DFT-r2SCAN run on NiRh3Al4 (space group P4/mmm) finished: computed band-gap energy = 0.00 eV
DFT-HSE06 run on C12H10O4PbS2 (space group C2/c) finished: computed band-gap energy = 2.50 eV
DFT-HSE06 run on CdZn2F6 (space group C2/m) finished: computed band-gap energy = 5.51 eV
DFT-HSE06 run on InNb4S8 (space group P63/mmc) finished: computed band-gap energy = 0.00 eV